Compound, Symmetry, System, Method, Remark, M_tot per cell [μB], Largest single-site spin moment (m_max) [μB]
In3Ga9Te2SeS9, P31m, "neutral Ga-on-S antisite (site 2 of 4), 24-atom cell", LDA, "doubtful: the moment doesn't fit the electron count, so bands are partly filled on this k-mesh", 0.710, 0.111